DFT results

Within MACE-MPA-0 (machine-learned potential), LaZn2GeC (Cmcm) is found to have a heat of formation of -0.1 eV atom⁻¹.
Ti4AlPbC2 (P-6m2) was studied in rVV10, where its heat of formation equals -0.6 eV atom⁻¹.
Within LDA, Cu2HgSnSe2Te2 (P1) (P1 order with 50% unlike pairs) (remark: doubtful: it includes the strain energy of another functional's geometry) is found to have a heat of formation of 0.0 eV atom⁻¹.
Within PBEsol, Na4SrCO (P-6m2) is found to have a heat of formation of 0.1 eV atom⁻¹.
Within GAM, SrIrAlO6 (P-31c) is found to have a heat of formation of -1.4 eV atom⁻¹.
Within vdW-DF3-opt1, rock-salt mercury(II) selenide is found to have a heat of formation of -0.1 eV atom⁻¹. Experimentally, HgSe (sphalerite, F-43m) has a formation enthalpy of -58.6 kJ/mol.
Within BEEF-vdW, Ag2ZnSnSe2Te2 (C2) is found to have a heat of formation of -0.3 eV atom⁻¹.
Within PBEsol, SrSb2 (P21/m) is found to have a heat of formation of -0.7 eV atom⁻¹.